Computed values

Task: estimate the DFT-r2SCAN result for rhombohedral Cm₄Zr₃TiO₁₄ (R3̄m).
Answer: magnitude of the Ti quadrupole coupling constant 25.0 MHz and highest nuclear quadrupole resonance frequency of titanium 5.36 MHz

Q: What does r2SCAN+rVV10 give for C12H13ClN2O3 (P21)?
A: The effective hole mass along a direction tilted 6° from the normal to the a–b plane is 5.7 m₀ and the effective hole mass along a direction 6° from the a axis is 20 m₀.

Task: estimate the DFT-r2SCAN result for monoclinic Ba₂OsN₄ (P2₁/m).
Answer: E_f -0.65 eV per atom

Q: What does r2SCAN+rVV10 give for C10H10N4 (P-1)?
A: The distance between the nearest hydrogen and nitrogen atoms is 1.02 Å, the distance between the nearest carbon and hydrogen atoms is 1.08 Å, the distance between the nearest carbon and nitrogen atoms is 1.33 Å and the shortest C–C bond length is 1.38 Å.

Task: estimate the r2SCAN+rVV10 shifted to the HSE06 gap result for trigonal Cs₃BaSr₂Cl₉ (P3̄m1).
Answer: real part of the refractive index at 589 nm with the electric field perpendicular to c 1.61 and refractive index along the c axis at 589 nm 1.62

Task: estimate the r2SCAN+U result for Cr(SO4)F (C2/c).
Answer: net magnetization 0.00 μ_B/atom

Task: estimate the DFT-r2SCAN result for tetragonal Ag₂RhGa (P4/mmm) (remark: metallic, and in good metals electrons carry most of the heat).
Answer: ratio of bulk modulus to shear modulus 2.66, longitudinal sound velocity v_L 4.57 km/s, shear sound velocity 2.29 km/s, Debye sound velocity v_D 2.57 km/s, T_Debye 306 K and κ_min 0.82 W/(m·K)

Q: What does DFT-r2SCAN give for tetragonal HfZrTa₂Si₂ (I4mm)?
A: The avg. Bader vol. (Hf) is 15.6 Å^3, the avg. Bader vol. (Zr) is 15.2 Å^3, the avg. Bader vol. (Ta) is 16.4 Å^3 and the avg. Bader vol. (Si) is 21.9 Å^3.